| Formula | Space group | Method | Result |
|---|---|---|---|
| Zn7Ag5Y | Imm2, no. 44 | r2SCAN | electric field gradient V_zz at Y -2.09 ×10²¹ V/m²; η of the EFG at Y 0.15 |
| Y3Ni3Zn8 | Immm | r2SCAN | electron occupation of the 4d subshell per yttrium atom 2.6; centroid of the occupied Y 4d PDOS (E_F = 0) -2.33 eV; electron occupation of the 3d subshell per nickel atom 9.0; centroid of the occupied Ni 3d PDOS (E_F = 0) -1.76 eV; electron occupation of the 3d subshell per zinc atom 9.9; centroid of the occupied Zn 3d PDOS (E_F = 0) -7.46 eV |
| ZnTlRbBr4 | P21/m, no. 11 | HSE06 | calculated band gap 4.75 eV |
| Ba3Mg2Sn9 | Immm | r2SCAN | ε_1 at 633 nm 4.5; ε_2 at 633 nm 22 |